Simulation summary

Compound	Case	Method	Remark	Result
Hf₀.₅Zr₀.₅O₂ in the polar orthorhombic Pca2_1 phase	(001) film, -1% epitaxial strain, one Hf₁₆Zr₁₆O₆₄ SQS supercell	r²SCAN+rVV10	-	mean atomic charge of Hf from Bader analysis 2.73 e; mean atomic charge of Zr from Bader analysis 2.69 e; mean atomic charge of O from Bader analysis -1.35 e
monoclinic (P21/c) HfO2	clamped to the polar phase's (101) plane at -3% biaxial strain, in its own lowest orientation	r²SCAN+rVV10	the monoclinic phase is strongly distorted	mean atomic charge of Hf from Bader analysis 2.73 e; mean atomic charge of O from Bader analysis -1.36 e